Computed values

Q: What does HSE06-D3//r²SCAN+rVV10 give for GaMe3 adsorbed on α-quartz SiO2(0001) with 9.7 geminal silanols per nm² (coverage 0.70 per nm², intact) (remark: the same calculation in r2SCAN+rVV10 missed its lab check)?
A: The adsorption energy (negative if bound) is -0.67 eV.

Q: What does RPA@PBEsol//r²SCAN+rVV10 give for Mo(CO)6 on am-HfO2 with a surface OH concentration of 6.7×10¹⁴ cm⁻² (adsorbed without dissociation, 0.84/nm²) (remark: not checked against measurements; one small patch, and a learned potential made the glass)?
A: The adsorption energy (negative if bound) is -0.58 eV.

Q: What does rev-vdW-DF2 give for SiMe3F adsorbed on bare NiAl(110) (adsorbed without dissociation, 1.08/nm²) (remark: the same calculation in r2SCAN+rVV10 missed its lab check)?
A: The adsorption energy (negative if bound) is -0.42 eV.

Q: What does r²SCAN+rVV10 in VASP give for Al(NMe2)3 adsorbed on Si(100)-(2×1), with one OH and one H on each dimer, and every OH on the same side of the row (adsorbed without dissociation, 0.85/nm²) (remark: not checked against measurements; counts from the monomer, though the vapour can be largely dimers; at best metastable, as a reacted form is lower in r2SCAN+rVV10)?
A: The adsorption energy (negative if bound) is -1.58 eV.

Q: What does RPA@PBEsol//r²SCAN+rVV10 give for PH3 on hydroxylated monoclinic ZrO2(-111) with 4.5 bridging OH per nm² (adsorbed without dissociation, 0.75/nm²) (remark: not checked against measurements)?
A: The adsorption energy (negative if bound) is -0.52 eV.

Task: estimate the rev-vdW-DF2 result for Ru(acac)2(CO)2 adsorbed on Ru(0001) precovered with 3.8 NH per nm² (1.59 nm² cell, acac: acetylacetonate) (remark: this method missed its lab check on clean surfaces).
Answer: adsorption energy (negative if bound) -2.32 eV and change in adsorption energy from the clean surface (positive if weaker) 0.56 eV

Task: estimate the rev-vdW-DF2 result for acetone adsorbed on bare RuAl(110) (adsorbed without dissociation, 1.00/nm²) (remark: the same calculation in r2SCAN+rVV10 missed its lab check).
Answer: adsorption energy (negative if bound) -1.36 eV

Q: What does HSE06-D3//r²SCAN+rVV10 give for the HfCl4/β-Si3N4(0001) adsorption system, bare surface (adsorbed without dissociation, 0.67/nm²) (remark: not checked against measurements; partly dissociated, with a bond stretched by over 18%; the surface is metastable, as it has a lower form)?
A: The adsorption energy (negative if bound) is -6.36 eV.